An Ir_Al center in corundum (alumina) (charge +3, spin 3/2, about C3 symmetry, nucleus: O with 3 Al at 1.92 to 2.15 Å and 1 Ir at 1.94 Å, 1.94 Å from the atom with the most spin, mean of 3 alike) was studied in PBEsol on HSE06 geometries, where its isotropic ¹⁷O hyperfine coupling a equals -1.28 MHz, its axial ¹⁷O hyperfine coupling b (A∥ = a + 2b) equals -3.75 MHz, its quadrupole coupling eQVzz/h of ¹⁷O equals -4.00 MHz and its net spin on the atom (in its Voronoi cell) equals 0.113 electrons.
A Sc_Zr center in baddeleyite (zirconia) (charge 0, spin 1/2, about C1 symmetry, nucleus: O with 3 Zr at 2.05 to 2.21 Å, 2.7 Å from the atom with the most spin) was studied in DD-PBE0 on HSE06 geometries (remark: a lower, rearranged state exists), where its isotropic ¹⁷O hyperfine coupling a equals -10.5 MHz, its axial ¹⁷O hyperfine coupling b (A∥ = a + 2b) equals -10.7 MHz, its quadrupole coupling eQVzz/h of ¹⁷O equals -1.50 MHz and its net spin on the atom (in its Voronoi cell) equals 0.062 electrons.
La on Hf's site next to Ta on Hf's site in HfO2 in Pca21 (charge -1, spin 1/2, about C1 symmetry, nucleus: O with 1 Ta at 1.94 Å, 1 Hf at 2.05 Å and 1 La at 2.41 Å, 1.94 Å from the atom with the most spin) was studied in DD-PBE0 on HSE06 geometries (remark: the electron may be partly the host's own), where its isotropic ¹⁷O hyperfine coupling a equals 2.83 MHz, its axial ¹⁷O hyperfine coupling b (A∥ = a + 2b) equals -3.21 MHz, its quadrupole coupling eQVzz/h of ¹⁷O equals -1.51 MHz and its net spin on the atom (in its Voronoi cell) equals 0.037 electrons.
A Pt_Hf center in HZO (HfZrO4) in Pc (polar orthorhombic phase, Hf and Zr in alternate (001) planes, charge +1, spin 1/2, about C1 symmetry, nucleus: O with 2 Hf at 2.01 to 2.18 Å and 1 Zr at 2.16 Å, 2.76 Å from the atom with the most spin) was studied in HSE06, where its isotropic ¹⁷O hyperfine coupling a equals -2.74 MHz, its axial ¹⁷O hyperfine coupling b (A∥ = a + 2b) equals -2.92 MHz, its quadrupole coupling eQVzz/h of ¹⁷O equals 1.61 MHz, its field-gradient asymmetry η equals 0.46, its net spin on the atom (in its Voronoi cell) equals 0.015 electrons and its net p spin on the atom (in its PAW sphere) equals 0.014 electrons.